Computed values

gaseous CF3CF2CH3, name: 1,1,1,2,2-pentafluoropropane by CCSD(T)//ωB97X-D3(BJ) → vertical ionization energy 13.15 eV, adiabatic ionization energy 11.69 eV
gaseous B(AsH3), name: (arsine)boron by ωB97M-V//ωB97X-D3(BJ) (remark: not checked against measurements) → vertical ionization energy 6.75 eV, adiabatic ionization energy 6.63 eV, vertical electron affinity 0.36 eV, adiabatic electron affinity (the anion is in loosely held pieces) 0.85 eV, anion vertical detachment energy (the anion is in loosely held pieces) 0.83 eV
gaseous InMe, name: methylindium by B2GP-PLYP-D3(BJ)//ωB97X-D3(BJ) (remark: not checked against measurements) → vertical ionization energy 7.51 eV, adiabatic ionization energy 7.32 eV
gaseous [GaH3]2, name: gallium trihydride dimer by B2GP-PLYP-D3(BJ)//ωB97X-D3(BJ) → vertical ionization energy 11.00 eV
gaseous LiF, name: lithium fluoride by PBE0-D3(BJ)//ωB97X-D3(BJ) (remark: not checked against measurements) → vertical ionization energy 11.45 eV, adiabatic ionization energy 10.90 eV, vertical electron affinity 0.44 eV, anion vertical detachment energy 0.49 eV
gaseous VOCl3, name: trichlorooxovanadium by CCSD(T)//ωB97X-D3(BJ) (remark: not checked against measurements) → vertical ionization energy 11.83 eV, adiabatic ionization energy 11.61 eV
gaseous NbCl5(AsH3), name: (arsine)pentachloroniobium by B2GP-PLYP-D3(BJ)//ωB97X-D3(BJ) (remark: not checked against measurements) → vertical ionization energy 10.19 eV, vertical electron affinity 2.51 eV, adiabatic electron affinity 2.89 eV, anion vertical detachment energy 3.12 eV
gaseous HfCp2, name: bis(cyclopentadienyl)hafnium by ωB97M-V//ωB97X-D3(BJ) (remark: not checked against measurements; a ground state's spin is unsure) → vertical ionization energy 5.37 eV, adiabatic ionization energy 5.23 eV, vertical electron affinity 0.02 eV
gaseous ZrH3, name: zirconium trihydride by r²SCAN-D4//ωB97X-D3(BJ) (remark: not checked against measurements) → vertical ionization energy 7.70 eV, adiabatic ionization energy 7.51 eV, vertical electron affinity 0.65 eV
gaseous ZrMe4, name: tetramethylzirconium by B2GP-PLYP-D3(BJ)//ωB97X-D3(BJ) (remark: not checked against measurements) → vertical ionization energy 9.28 eV, adiabatic ionization energy 8.53 eV, adiabatic electron affinity 0.00 eV, anion vertical detachment energy 0.57 eV
gaseous W(CO)(PH3), name: carbonyl(phosphine)tungsten by CCSD(T)//ωB97X-D3(BJ) (remark: not checked against measurements) → vertical ionization energy 6.78 eV, adiabatic ionization energy 6.25 eV, vertical electron affinity 1.30 eV, adiabatic electron affinity 1.37 eV, anion vertical detachment energy 1.42 eV
gaseous GeH(vinyl), name: hydrido(vinyl)germanium by ωB97M-V//ωB97X-D3(BJ) (remark: not checked against measurements) → vertical ionization energy 8.76 eV, adiabatic ionization energy (the cation is rearranged) 7.26 eV, vertical electron affinity 0.83 eV, adiabatic electron affinity 0.92 eV, anion vertical detachment energy 0.94 eV